{"compound": "SiO2 on Si0.75Ge0.25(001) strained to Si", "system": "Si dangling bond (backed by two Si and one Ge, a centre of the Pb family) near the interface, 0.9 Å into the Si0.75Ge0.25 from interface 1, total charge 0, reaction: Si-H + NH3 → Si-NH2 + H2", "method": "RPBE + transition-state theory with a kT/h prefactor", "remark": "one path at one site in one model; not checked against measurements", "log10 of the zero-point-corrected forward rate per second (at 125 °C)": -2.3, "log10 of the zero-point-corrected forward rate per second (at 400 °C)": 4.2, "log10 of the zero-point-corrected reverse rate per second (at 125 °C)": -2.4, "log10 of the zero-point-corrected reverse rate per second (at 400 °C)": 4.1}
{"compound": "Ge3≡Ge• dangling bond near the HfO2/Ge(001) interface", "system": "0.7 Å into the Ge from interface 2, the lower (001) face of Ge against HfO2, total charge 0, reaction: Ge-H + H2O → Ge-OH + H2", "method": "r2SCAN+rVV10 + transition-state theory with a kT/h prefactor", "remark": "one path at one site in one model; may include a change elsewhere in the stack; not checked against measurements", "log10 of the zero-point-corrected forward rate per second (at 125 °C)": -2.6, "log10 of the zero-point-corrected forward rate per second (at 400 °C)": 4.0, "log10 of the zero-point-corrected reverse rate per second (at 125 °C)": -7.8, "log10 of the zero-point-corrected reverse rate per second (at 400 °C)": 0.9}
{"compound": "an O dangling bond (backed by one Hf) near the interface of amorphous HfO2 on monolayer WSe2", "system": "1.2 Å into the amorphous HfO2 from interface 1, total charge 0, reaction: O-H → bare O + H on a nearby anion", "method": "r2SCAN+rVV10 + transition-state theory with a kT/h prefactor", "remark": "one path at one site in one model; not checked against measurements", "log10 of the zero-point-corrected forward rate per second (at 125 °C)": -8.7, "log10 of the zero-point-corrected forward rate per second (at 400 °C)": 0.3, "log10 of the zero-point-corrected reverse rate per second (at 125 °C)": 6.7, "log10 of the zero-point-corrected reverse rate per second (at 400 °C)": 9.5}
{"compound": "a Ge dangling bond (backed by two Ge and one Si) near the interface of SiO2 on relaxed Si0.25Ge0.75(001)", "system": "0.5 Å into the Si0.25Ge0.75 from interface 2, total charge 0, reaction: Ge• + HF → Ge-F + H", "method": "HSE06 + transition-state theory with a kT/h prefactor", "remark": "one path at one site in one model; the released atom ends up bonded, not free; not checked against measurements", "log10 of the zero-point-corrected forward rate per second (at 125 °C)": -2.3, "log10 of the zero-point-corrected forward rate per second (at 400 °C)": 4.2, "log10 of the zero-point-corrected reverse rate per second (at 125 °C)": -4.6, "log10 of the zero-point-corrected reverse rate per second (at 400 °C)": 2.8}
{"compound": "Si3≡Si• dangling bond near the HfSiO4/Si(001) interface", "system": "0.5 Å into the Si from interface 2, the lower (001) face of Si against HfSiO4, total charge 0, reaction: Si-H + H′2 → Si-H′ + HH′", "method": "RPBE + transition-state theory with a kT/h prefactor", "remark": "one path at one site in one model; the same calculation in HSE06 missed its lab check", "log10 of the zero-point-corrected forward rate per second (at 125 °C)": -15.4, "log10 of the zero-point-corrected forward rate per second (at 400 °C)": -3.6, "log10 of the zero-point-corrected reverse rate per second (at 125 °C)": -16.3, "log10 of the zero-point-corrected reverse rate per second (at 400 °C)": -4.1}
{"compound": "V_O near the Al2SiO5/GaN(0001) interface", "system": "0.8 Å into the amorphous Al2SiO5 from interface 1, the Ga face, (0001), of GaN against Al2SiO5, total charge 0, reaction: the O vacancy + H2 → 2 H on its cations", "method": "RPBE + transition-state theory with a kT/h prefactor", "remark": "one path at one site in one model; the reactants have a lower arrangement; not checked against measurements", "log10 of the zero-point-corrected forward rate per second (at 125 °C)": 7.1, "log10 of the zero-point-corrected forward rate per second (at 400 °C)": 9.7}
{"compound": "threefold-coordinated Ge atom with one dangling bond and three O neighbours, near the interface between GeO2 and Ge(001)", "system": "3.7 Å into the amorphous GeO2 from interface 2, total charge 0, reaction: Ge-Cl + H2O → Ge-OH + HCl", "method": "r2SCAN+rVV10 + transition-state theory with a kT/h prefactor", "remark": "one path at one site in one model; an end point may not be fully relaxed; not checked against measurements", "log10 of the zero-point-corrected forward rate per second (at 125 °C)": 6.3, "log10 of the zero-point-corrected forward rate per second (at 400 °C)": 9.2, "log10 of the zero-point-corrected reverse rate per second (at 125 °C)": 1.9, "log10 of the zero-point-corrected reverse rate per second (at 400 °C)": 6.6}
{"compound": "Si DB backed by three O atoms near the Si0.5Ge0.5(001)/SiO2 interface, Si0.5Ge0.5 strained to Si", "system": "3.6 Å into the amorphous SiO2 from interface 2, total charge 0, reaction: Si-H + H′2 → Si-H′ + HH′", "method": "HSE06 + transition-state theory with a kT/h prefactor", "remark": "one path at one site in one model; an end point may not be fully relaxed; this method missed its lab check", "log10 of the zero-point-corrected forward rate per second (at 125 °C)": -16.5, "log10 of the zero-point-corrected forward rate per second (at 400 °C)": -4.3, "log10 of the zero-point-corrected reverse rate per second (at 125 °C)": -20.4, "log10 of the zero-point-corrected reverse rate per second (at 400 °C)": -6.5}
{"compound": "regular Zn-O bond near the interface of an amorphous Al2O3 film on ZnO(11-20)", "system": "0.1 Å into the ZnO from interface 1, total charge 0, reaction: Zn-O + H2 → Zn-H + H-O", "method": "HISS + transition-state theory with a kT/h prefactor", "remark": "one path at one site in one model; the reactants have a lower arrangement; not checked against measurements", "log10 of the zero-point-corrected forward rate per second (at 125 °C)": 10.6, "log10 of the zero-point-corrected forward rate per second (at 400 °C)": 11.7}
{"compound": "SiO2 on Si(001)", "system": "Si dangling bond (backed by three Si, a centre of the Pb family) near the interface, 0.9 Å into the Si from interface 1, total charge 0, reaction: Si• + H2 → Si-H + H", "method": "HISS + transition-state theory with a kT/h prefactor", "remark": "one path at one site in one model; the released atom ends up bonded, not free; the same calculation in HSE06 missed its lab check", "log10 of the zero-point-corrected forward rate per second (at 125 °C)": 5.9, "log10 of the zero-point-corrected forward rate per second (at 400 °C)": 9.0}
{"compound": "regular Si–O bond near the interface between amorphous SiO2 and amorphous Y2O3 on top of it", "system": "0.7 Å into the amorphous SiO2 from interface 1, total charge 0, reaction: among the atoms of Si-O + a free H atom, a step that breaks Y-O, Y-O and Si-O and forms Y-O, Y-O, Y-O and O-H", "method": "LC-ωPBE + transition-state theory with a kT/h prefactor", "remark": "one path at one site in one model; a more direct path may be much lower; an end point may not be fully relaxed; may include a change elsewhere in the stack; not checked against measurements", "log10 of the zero-point-corrected forward rate per second (at 125 °C)": -5.7, "log10 of the zero-point-corrected forward rate per second (at 400 °C)": 2.2, "log10 of the zero-point-corrected reverse rate per second (at 125 °C)": -9.5, "log10 of the zero-point-corrected reverse rate per second (at 400 °C)": -0.1}